Simulation summary

crystal; system; functional; remark; result
a Si dangling bond (backed by two Si and one O) with added Cl near the interface of HfSiO4 on Si(001); 0.6 Å into the Si from interface 2, the lower (001) face of Si against HfSiO4; r2SCAN meta-GGA; "one site in one model; the site was built around H, so may be tight; a lower structure may be missing; not checked against measurements"; "binding energy (positive if bound) relative to a free Cl atom (charge 0 before and after) 3.74 eV; binding energy (positive if bound) relative to a free Cl atom (Fermi level at the VBM of Si) 3.65 eV; binding energy (positive if bound) relative to a free Cl atom (Fermi level at mid-gap of Si) 3.74 eV; binding energy (positive if bound) relative to a free Cl atom (Fermi level at the CBM of Si) 3.74 eV"
regular near-interface Si-Si bond in SiO2/Si(001) after Cl addition (model 3); d_int = 1.6 Å (in Si, from interface #1); HISS; "one site in one model; the passivant doesn't stay bonded at the defect; the defect moves or rebonds away from this site; its depth differs with its charge; not checked against measurements"; "binding energy (positive if bound) relative to a free Cl atom (charge 0 before and after) 1.48 eV; binding energy (positive if bound) relative to a free Cl atom (Fermi level at mid-gap of Si) 1.48 eV"
interfacial In dangling bond backed by two P and one O, with Cl added, in HfO2 on In-terminated InP(001); InP side of interface 2 with HfO2 (lower InP(001) face, cation-terminated), distance 1.0 Å; r2SCAN meta-GGA; "one site in one model; the carrier is trapped on other atoms nearby; the site was built around H, so may be tight; a lower structure may be missing; the passivant also bonds to other atoms; not checked against measurements"; binding energy (positive if bound) relative to a free Cl atom (charge 0 before and after) 3.76 eV
dangling bond on a Ga atom bonded to three N, with Cl added, near the interface of SiO2 on the polar orientations of Al0.25Ga0.75N; interface 1: metal-face Al0.25Ga0.75N(0001)/SiO2, 0.6 Å into Al0.25Ga0.75N; HSE06 hybrid DFT; "one site in one model; the site was built around H, so may be tight; a lower structure may be missing; the passivant doesn't stay bonded at the defect; the defect moves or rebonds away from this site; not checked against measurements"; "binding energy (positive if bound) relative to a free Cl atom (charge 0 before and after) 3.69 eV; binding energy (positive if bound) relative to a free Cl atom (Fermi level at the VBM of Al0.25Ga0.75N) 0.61 eV; binding energy (positive if bound) relative to a free Cl atom (Fermi level at mid-gap of Al0.25Ga0.75N) 2.47 eV; binding energy (positive if bound) relative to a free Cl atom (Fermi level at the CBM of Al0.25Ga0.75N) 3.69 eV"